Simulation summary

| Compound | Space group | Case | Method | Density of states within about 0.2 eV of the Fermi level [states/eV per atom] |
|---|---|---|---|---|
| N1 Ti1 Zr2 | No. 71 | (100)-oriented surface, 6.6 Å film | r2SCAN+SOC | 1.049 |